Calculated properties

crystal	symmetry	measured	functional	result
Lu2Ge2O7	C2/m	-	r2SCAN	theoretical density 6.76 g/cm^3; E_coh 6.11 eV per atom
Y2NiCrO6	P21/c	-	r2SCAN+U	theoretical density 5.85 g/cm^3
hexagonal Zr6CuBi2	P-62m, #189	-	r2SCAN	theoretical density 8.46 g/cm^3; energy relative to competing phases -36 meV/atom; E_coh 5.10 eV per atom; DOS at the Fermi level 0.76 per eV per atom
Li8Au2S5	I4/m	-	r2SCAN	theoretical density 4.04 g/cm^3; energy relative to competing phases 2 meV/atom; E_coh 3.52 eV per atom
hexagonal FeInO3	-	-	r2SCAN+rVV10	theoretical density 6.24 g/cm^3; energy relative to competing phases 16 meV/atom; E_coh 5.03 eV per atom
hexagonal CeNi5	P6/mmm, #191	density 8.75 g/cm³ (CaCu5 type, X-ray density from lattice constants)	r2SCAN	theoretical density 8.96 g/cm^3; energy relative to competing phases -49 meV/atom; E_coh 4.84 eV per atom; DOS at the Fermi level 0.83 per eV per atom
tetragonal Li2SrSiO4	I-42m, #121	-	PBE	theoretical density 3.51 g/cm^3; energy relative to competing phases 10 meV/atom; E_coh 5.40 eV per atom
V7O8	P-1	-	r2SCAN+U	theoretical density 5.21 g/cm^3
Ag2TcCl6	Fm-3m	-	r2SCAN+rVV10	theoretical density 4.31 g/cm^3; energy relative to competing phases 166 meV/atom; E_coh 3.06 eV per atom
monoclinic Ag4(AsO4)Cl	P2_1, #4	-	r2SCAN+rVV10	theoretical density 6.53 g/cm^3; energy relative to competing phases 13 meV/atom; E_coh 3.58 eV per atom
rhombohedral Ti7Mo2Al5	R-3m, #166	-	PBE	theoretical density 4.88 g/cm^3; energy relative to competing phases 22 meV/atom; E_coh 5.13 eV per atom; DOS at the Fermi level 0.59 per eV per atom
hexagonal Hf2FeBe3	P6_3/mmc, #194	-	r2SCAN	theoretical density 9.29 g/cm^3; energy relative to competing phases 98 meV/atom; E_coh 4.91 eV per atom; DOS at the Fermi level 0.65 per eV per atom